DFT results

According to harmonic transition-state theory on RPBE//rev-vdW-DF2, the reaction Ru(C2H5)F4* + H* → RuF4* + C2H6* on Ru(0001) (remark: only an estimate, as no saddle converged) has a log10 of the forward rate constant in site⁻¹ s⁻¹ at 200 °C and unit coverages of 3.9, a log10 of the forward rate constant in site⁻¹ s⁻¹ at 300 °C and unit coverages of 5.6, a log10 of the forward rate constant in site⁻¹ s⁻¹ at 400 °C and unit coverages of 6.7 and a lg(k_rev/s⁻¹) at 300 °C, site-normalised, unit coverages of 3.7.